According to r2SCAN+rVV10, Al_Se point defect in suspended monolayer 2H-WSe2 (remark: a lower bound, as the guest's own compounds aren't counted; not checked against measurements) has an E_form of the neutral defect, W-rich, Al reference: fcc bulk of 3.00 eV and an E_form of the neutral defect, Se-rich, Al reference: fcc bulk of 3.81 eV.
At the rev-vdW-DF2 level, Ni_S point defect in suspended monolayer 2H-MoS2 (remark: not checked against measurements) shows a formation energy when neutral (from fcc Ni and α-S) of 3.32 eV.